Computed values

Q: What does optB88-vdW//rev-vdW-DF2 give for *RuOF → *RuO + *F on Ru(0001) predosed with zinc to 13.8 atoms nm⁻² (cell cross-section 1.02 nm^2) (remark: this method puts whole depositions too far uphill; the surface itself rearranges)?
A: The reaction energy (each species adsorbed separately) is -0.58 eV.

Task: estimate the rev-vdW-DF2 result for the band of the Ge-H stretch of GeH bonded to three Si (one mode per cell) at the reacting site before the step I* + H* → HI(g) (at facing atoms of two dimer rows (Si-I and Ge-H)) on Si(001)-(2×1):H surface (termination intact outside the sites involved) (supercell cross-section 2.4 nm²).
Answer: mean length of the stretching bonds 1.551 Å

Task: estimate the r²SCAN molecular dynamics result for the recoil ejection of OH from the surface of aminated monoclinic HfO2(001), with 3.8 bridging NH2 and 3.8 bridging OH per nm² (T = 0 K, supercell area 1.06 nm², one trajectory following a 8.422 eV outward normal recoil of the whole OH species, with its O atom 1.69 Å deeper than the topmost atom and 2 O–Hf bonds to the surface).
Answer: magnetic moment within the OH's atomic spheres (at 5.57 fs) 0.00 μB, magnetic moment within the OH's atomic spheres (at 11.5 fs) 0.00 μB, magnetic moment within the OH's atomic spheres (at 18.05 fs) 0.00 μB, magnetic moment within the OH's atomic spheres (at 24.18 fs) 0.00 μB, magnetic moment within the OH's atomic spheres (at 32.19 fs) 0.00 μB and magnetic moment within the OH's atomic spheres (at 41.8 fs) 0.00 μB

Task: estimate the RPBE//rev-vdW-DF2 result for the reaction Me-amd* → CH3NC(CH3)NCH2* + H* on Al-terminated θ-CuAl2(001) (Me-amd: N,N'-dimethylacetamidinate).
Answer: activation barrier from the adsorbed reactant 1.48 eV

Task: estimate the r²SCAN+rVV10 result for Si(OEt)4 adsorbed on amorphous Al2O3 with 7.2 OH per nm² (undissociated, 0.45 molecules/nm²) (remark: not checked against measurements; one small patch, and a learned potential made the glass; the surface is metastable, as it has a lower form).
Answer: adsorption energy (negative if bound) -1.59 eV

Task: estimate the TASK on r²SCAN geometries result for substitutional Ge_(1−x)Te_x (Fd-3m, x = 3.12%, [Te] = 1.4×10²¹ cm⁻³) (neutral dopants in a periodic supercell, undoped r2SCAN lattice parameters, without SOC, CBM taken at L) (remark: not checked against measurements; the band is ill-defined at some k-points; the sampled k-points may miss some valleys).
Answer: Fermi level above the conduction band edge 0.581 eV

Q: What does r²SCAN+rVV10 give for a surface Si atom (bonded to 4 O, and to N of the adsorbate; 1.5 Å below the adsorbate-free surface's top heavy atom) beside intact adsorbed N2H4 on SiO₂ (amorphous, dried, strained and exposed Si, free OH: 1.4/nm²) (adsorption density 0.69 nm⁻²) (remark: one small patch, and a learned potential made the glass; the surface is metastable, as it has a lower form)?
A: The shortest bond length Si-O is 1.69 Å, the longest bond length Si-O is 1.75 Å and the bond length Si-N (to the adsorbate) is 1.90 Å.

Q: What does optB88-vdW//rev-vdW-DF2 give for the reaction Ti(NH3)Cl4* → Ti(NH2)Cl4* + H* on N/Ti-terminated TiN(100) (remark: this method puts whole depositions too far uphill)?
A: The reaction energy (each species adsorbed separately) is 0.81 eV.

Q: What does TASK on r²SCAN geometries give for heavily silicon-doped InAs (F-43m, 1.1×10²¹ dopant atoms/cm³ on 6.25% of the indium sites) (periodically arranged neutral impurities, cell dimensions from r2SCAN+rVV10 for the undoped crystal, no spin-orbit interaction) (remark: the same calculation in HSE06 missed its lab check; the sampled k-points may miss some valleys)?
A: The rise of the absorption edge (undoped host with as many electrons in jellium) is 1.499 eV, the optical effective mass (undoped host with as many electrons in jellium) is 0.272 m_e and the unscreened plasma energy (undoped host with as many electrons in jellium) is 2.38 eV.

Task: estimate the r²SCAN+rVV10 result for the reaction I(g) → I(surface) on I adsorbed on clean Cu(110), coverage 1.4 nm⁻² (0.72 nm^2 surface supercell) (remark: this method missed its lab check).
Answer: mean reaction energy (from zero up to this coverage) -3.31 eV

Task: estimate the B2GP-PLYP-D3(BJ)//ωB97X-D3(BJ) result for RuS₂ → RuS + S (gas phase) (remark: not checked against measurements; a ground state's spin is unsure).
Answer: bond dissociation energy at 0 K 3.95 eV

Task: estimate the one-shot HSE06 on r²SCAN+rVV10 orbitals and geometries result for brookite TiO₂(210) (Pbca, free-standing slab, 4 cation layers) (9.2 x 5.4 x 5.1 Å reference cell for hkl, uncovered surfaces) (remark: not checked against measurements).
Answer: surface energy (mean of both faces) 0.77 J/m²

Q: What does dielectric-dependent range-separated hybrid r²SCAN give for chromium atom replacing tungsten in a free-standing 2H-WS₂ monolayer (remark: such values missed their lab check)?
A: The transition level above valence band (0/-1) is 2.17 eV, the transition level below conduction band (0/-1) is 0.76 eV and the transition level relative to the vacuum level (0/-1) is -4.26 eV.

Task: estimate the DFT (LDA) result for polar orthorhombic Hf₀.₅Zr₀.₅O₂ (space group 29) with cation-site Zn at 3.12% and compensating O vacancies on 1.56% of the O sublattice (film orientation (001), -2% biaxial strain, Zr₁₆Hf₁₅ZnO₆₃ simulation cell, one quasi-random structure) (remark: not checked against measurements).
Answer: mean static permittivity (at fixed strain) 22.5, static permittivity normal to the film (at fixed strain) 25.5, mean optical permittivity 5.31, static permittivity along the long axis a (at fixed strain) 19.1, static permittivity along b (at fixed strain) 23.0 and static permittivity along the polar axis c (at fixed strain) 25.5

Q: What does transition-state theory with Eckart tunneling on ωB97M-V//ωB97X-D3(BJ) give for the gas-phase reaction WCl5 + Si(OOH)(OSiH3)3 → W(OOSi(OSiH3)3)Cl4 + HCl (second reactant: a molecular model of a hydroperoxide; surface modeled: silica) (remark: not checked against measurements; strong spin-orbit coupling is left out)?
A: The log10 of the reaction probability per collision (100 °C, high-pressure limit) is -7.5, the log10 of the reaction probability per collision (200 °C, high-pressure limit) is -7.4, the log10 of the reaction probability per collision (300 °C, high-pressure limit) is -7.3 and the log10 of the reaction probability per collision (400 °C, high-pressure limit) is -7.2.

Q: What does r²SCAN+rVV10 give for polar orthorhombic Hf₀.₅Zr₀.₅O₂ (space group 29) with cation-site Sc at 12.5% and compensating O vacancies on 3.12% of the O sublattice (film orientation (111), +2% biaxial strain, Hf₁₄Zr₁₄Sc₄O₆₂ simulation cell, one quasi-random structure) (remark: the polar phase is strongly distorted)?
A: The effective coordination number of O is 3.3 and the mean bond length of O is 2.140 Å.